Calculated properties

When marcasite-type nickel diselenide (at a temperature of 600 K) is calculated with DFT-r2SCAN, the phonon frequency below which 50% of the heat is carried for a grain size of 100 nm is 90 cm⁻¹ and the phonon frequency below which 90% of the heat is carried for a grain size of 100 nm is 144 cm⁻¹.
We ran r2SCAN+rVV10 on ZnInAsSe (R3m) (at a temperature of 600 K) and found that its phonon frequency below which 50% of the heat is carried for a grain size of 100 nm is 49 cm⁻¹ and its phonon frequency below which 90% of the heat is carried for a grain size of 100 nm is 105 cm⁻¹.